Calculated properties

thermal ALD of Mo<sub>3</sub>Si on Si-terminated Mo<sub>3</sub>Si(110) from Mo((CH<sub>3</sub>)<sub>3</sub>CN)2(N(CH<sub>3</sub>)<sub>2</sub>)2, then SiH<sub>4</sub> (doses: 10 Pa for 2 s then 100 Pa for 10 s, with 5 s purges) was studied in a mean-field microkinetic model on r2SCAN+rVV10//rev-vdW-DF2 (worse than guessing on published processes) (remark: this model missed its lab check; growth from the precursor alone may be false; the model has no sink for the precursor's carbon, so any that stays limits growth; saturation is unsure, as dense layers rebuild the surface; no growth of Mo3Si, with solid Si3N4 favoured; that may be false, as this functional puts deposition too far uphill; not yet steady), where its net growth per cycle (GPC) of Mo at 100 °C equals 0.0078 atoms/nm² and its net growth per cycle (GPC) of Si at 100 °C equals 0.016 atoms/nm². Within HSE06-D3(BJ)//r2SCAN+rVV10, the reaction AsCl3(g) → AsCl2* + Cl* (dissociative adsorption; AsCl2 goes to the Si rest atom and Cl to the Si adatom) at an adatom and the nearest rest atom (bare Si and bare Si) on clean Si(111)-(2×2) with adatoms (periodic surface cell, 1.54 nm²) (remark: not checked against measurements) is found to have an adsorption energy before reaction (negative if bound) of -0.81 eV and a reaction energy relative to the separated reactants of -3.26 eV. Within rev-vdW-DF2 on r2SCAN+rVV10 geometries, the reaction As-Se + HF → As-F + H-Se of one molecule with one As-Se bond in a-As<sub>2</sub>Se<sub>3</sub> (for one 2.43 Å As–Se bond selected for low product energy, attacked As coordinated by 3 Se, leaving Se by 2 As, As–Se–As angle 88°) (remark: not checked against measurements; a learned potential made the glass) is found to have a reactant complex energy with respect to the isolated molecule and the empty glass of -0.40 eV. gaseous CHF2 (name: difluoromethyl radical) was studied in binary-encounter-Bethe (BEB) theory on G0W0 levels//ωB97X-D3(BJ) (remark: not checked against measurements), where its electron energy at the ionization cross section maximum equals 108 eV. Within DD-PBE0 on HSE06 geometries, O on N's site next to Zn on Al's site in wurtzite AlN in P63mc (charge +1, spin 1/2, about Cs symmetry, nucleus: Al with 4 N at 1.87 to 1.91 Å, 1.91 Å from the atom with the most spin) (remark: the isotropic part lacks core polarization) is found to have an a<sub>iso</sub>(²⁷Al) of -21.8 MHz and an axial part b of the aluminum-27 hyperfine interaction (A∥ = A<sub>iso</sub> + 2b) of 1.43 MHz. Within LC-ωPBE-D3(BJ)/SMD//B3LYP-D4, Zr–N bond breaking by HF<sub>2</sub>⁻(aq) in the ZrF<sub>3</sub>-NHZr(OH)<sub>3</sub> cluster model of an oxidized Zr nitride surface (extra explicit waters: 3, etchant: 1 M, path: new group binds to the metal first) (remark: this method missed its lab check; the metal has fewer neighbors than in many solids, so may react far more easily than its film; the metal may hold too few waters; ωB97M-V's barriers on metals are below measured ones; forms with a further bridge, which can be much lower, were left out) is found to have an activation free energy at 25 °C (largest rise from the reactants or any earlier minimum) of 65.2 kJ/mol and a log10 k (Eyring, per bond, k in s⁻¹, 25 °C, 1 M etchant) of 1.4. Within r2SCAN+rVV10//rev-vdW-DF2, the reaction H2O2* → OOH* + H* on Rh(111) precovered with 1.9 (MeCp) per nm² (1.57 nm² cell) (remark: the same calculation in rev-vdW-DF2 missed its lab check on clean surfaces' barriers; the slab's lower magnetic state isn't used) is found to have a barrier height from the adsorbed reactant to the transition state of 0.52 eV. Within transition-state theory on HSE06-D3(BJ)//r2SCAN+rVV10 with a ωB97M-V cluster correction, the reaction O-InMe2* + H2Se → O-InMe(SeH)* + CH4 (co-reactant's ligand exchange; following O-H* + InMe3 → O-InMe2* + CH4; the grafted In is bonded to one O and one OH of the surface) on α-cristobalite SiO2(101) with 4.9 single silanols per nm² (1.63 nm² cell) (remark: r2SCAN+rVV10 missed its lab check on barriers) is found to have a lg(r/s⁻¹) per vacant site for reaction from the gas phase at 100 °C and 1 Torr of -4.0, a lg(r/s⁻¹) per vacant site for reaction from the gas phase at 200 °C and 1 Torr of -2.8, a lg(r/s⁻¹) per vacant site for reaction from the gas phase at 300 °C and 1 Torr of -1.9, a lg(r/s⁻¹) per vacant site for reaction from the gas phase at 400 °C and 1 Torr of -1.3, a log_10 k(100 °C) for barrier crossing by the adsorbed reactant (k in s⁻¹) of 0.2 and a log_10 k(200 °C) for barrier crossing by the adsorbed reactant (k in s⁻¹) of 2.5.